DFT results

bare tungsten(110), reaction Hf(NMe2)4 → C8H23HfN4* + H* (by C-H scission; Hf(NMe2)4 = tetrakis(dimethylamido)hafnium) at a full inhibitor layer of pentanenitrile (bound by BuCN → C5H8N* + ½ H2; 2.7 per nm²), simulation cell cross-section 1.48 nm² by optB88-vdW//r²SCAN+rVV10 (remark: not checked against measurements) => energy of the transition state with respect to the separated reactants 0.06 eV, E_TS − E_IS, with the adsorbed state as initial state (IS) 1.14 eV, increase in TS energy caused by the inhibitor, relative to the uninhibited surface, each at its best site 2.99 eV
aminated (001) facet of monoclinic HfO2 with bridge sites occupied by NH2 at 3.8 groups/nm² and OH at 3.8 groups/nm², reaction Mo(CO)6 → MoC6O6* (in which its C bonds to the surface's O), 1.06 nm² periodic slab, gas held at 10 Pa by transition-state theory on r²SCAN+rVV10 (remark: this method missed its lab check on sticking probabilities; the product can fall back, so it assumes a further step that takes 1 s; the slab has a lower form; with estimated vibrations) => log10 of the net rate per site in s⁻¹ at 150 °C, ignoring competing reactions -10.4, log10 of the net rate per site in s⁻¹ at 250 °C, ignoring competing reactions -11.2, log10 of the net rate per site in s⁻¹ at 350 °C, ignoring competing reactions -11.7, log10 of the net rate per site in s⁻¹ at 450 °C, ignoring competing reactions -12.1
bare copper(111), triethylaluminium adsorbed on a full inhibitor layer of butanethiol (bound by BuSH → C4H9S* + ½ H2; 6.1 per nm²), simulation cell cross-section 1.48 nm² by transition-state theory on optB88-vdW//r²SCAN+rVV10 (remark: not checked against measurements; with estimated vibrations) => log10 of the rate coefficient for molecular desorption in s⁻¹ at 150 °C 10.7, log10 of the rate coefficient for molecular desorption in s⁻¹ at 250 °C 12.0, log10 of the rate coefficient for molecular desorption in s⁻¹ at 350 °C 12.9
dehydrated a-SiO2 (1.4 free OH nm⁻², strained and exposed Si), reaction O-H* + Hf(MeCp)2Me(OMe) → O-Hf(MeCp)2(OMe)* + CH4 (Hf(MeCp)2Me(OMe) = methoxo(methyl)bis(methylcyclopentadienyl)hafnium), simulation cell cross-section 1.45 nm² by r²SCAN+rVV10 (remark: one patch of a glass that a learned potential made; the slab has a lower form) => bond distance of the new Hf-O bond in the final state 2.01 Å
bare ruthenium(0001), reaction Ru(EtCp)2 → C14H17Ru* + H* (by C-H scission; Ru(EtCp)2 = bis(ethylcyclopentadienyl)ruthenium) at a full inhibitor layer of phenol (bound by phenol → C6H5O* + ½ H2; 2.5 per nm²), less one molecule per cell,, 1.57 nm² periodic slab, gas held at 10 Pa by transition-state theory on r²SCAN+rVV10 (remark: not checked against measurements; an unconfirmed saddle; assumes that the H is carried off; with estimated vibrations) => log10 of the net rate per site in s⁻¹ at 150 °C, ignoring competing reactions 4.0, log10 of the net rate per site in s⁻¹ at 250 °C, ignoring competing reactions 3.3, log10 of the net rate per site in s⁻¹ at 350 °C, ignoring competing reactions 2.6
bare (100) face of TiN, reaction MoCl5 → MoCl4* + Cl* at a full inhibitor layer of benzenethiol (bound by PhSH → C6H5S* + ½ H2; 2.8 per nm²), simulation cell cross-section 1.78 nm² by optB88-vdW//r²SCAN+rVV10 (remark: not checked against measurements; the inhibitors move aside, over an unknown barrier) => ΔE, separated reactants → adsorbed products -2.80 eV
hydrogen-passivated Si0.5Ge0.5(100)-(2×1) surface with a single H on every dimer atom, MoCl5 adsorbed, 1.22 nm² periodic slab, gas held at 10 Pa by transition-state theory on rev-vdW-DF2//r²SCAN+rVV10 (remark: not checked against measurements; one random arrangement of the alloy) => log10 of the equilibrium site occupancy (fraction of sites) by the intact molecule at 250 °C, neglecting reactions -5.8
bare molybdenum(110), reaction [C4H11O3Si]H* + MoO2Cl2 → [C4H11O3Si]MoO2Cl* + HCl at a full inhibitor layer of butyltrihydroxysilane (bound by Si(nBu)(OH)3 → SiC4H11O3* + ½ H2; 5.2 per nm²), 1.54 nm² periodic slab, gas held at 10 Pa by transition-state theory on r²SCAN+rVV10 (remark: not checked against measurements; from a constrained structure, not a true saddle; the adsorbed precursor is ionized, so this holds only at about one per cell; the reference layer relaxed to a lower form; the top may be a constrained point on the way into the layer; with estimated vibrations) => Arrhenius activation energy at 400 °C, relative to the adsorbed state 1.39 eV, log10(ν / s⁻¹) of the reaction out of the adsorbed state at 400 °C 11.8, log10 k_fwd (k_fwd in s⁻¹, adsorbed reactant) at 400 °C 1.4